We ran DFT-r2SCAN on the (103) surface plane of TaW2Si6 (I4/mmm) and found that its E_surf is 2.25 J m⁻².
We ran DFT-r2SCAN on the (01-15) surface plane of TiTa3CoOs3Sb4 (R3m) (spin-unpolarized) (remark: may be polar) and found that its E_surf is 2.14 J m⁻².
We ran DFT-r2SCAN on the (211) surface plane of Y2InSi2 (P4/mbm) and found that its E_surf is 1.02 J m⁻².
When the (110) surface plane of Sr6Mg23Bi (Fm-3m) is calculated with DFT-r2SCAN, the E_surf is 0.71 J m⁻².
When the (21-1) surface plane of Pd3Si2 (P21/m) is calculated with DFT-r2SCAN, the E_surf is 1.33 J m⁻².
We ran DFT-r2SCAN on the (310) surface plane of Li3La3Bi4 (I-43d) and found that its E_surf is 0.59 J m⁻².
We ran DFT-r2SCAN on the (103) surface plane of CuGaSi2P4 (I-4) (remark: may be polar) and found that its E_surf is 1.11 J m⁻².
We ran DFT-r2SCAN on the (101) surface plane of GeO2 (I41/amd) and found that its E_surf is 0.94 J m⁻².
We ran DFT-r2SCAN on the (103) surface of Y3As2Se (Immm) and found that its E_surf is 0.71 J m⁻².
When the (113) surface plane of Li2Sr3Ge3 (Cmcm) is calculated with r2SCAN+rVV10 (remark: perhaps lowered by a distortion), the E_surf is 0.83 J m⁻².
We ran DFT-r2SCAN on the (101) surface plane of BiSn4PTe4 (Pnma) and found that its E_surf is 0.19 J m⁻².
We ran DFT-PBEsol on the (114) surface of YNiZnSi2 (I-4m2) (no spin) and found that its E_surf is 1.67 J m⁻².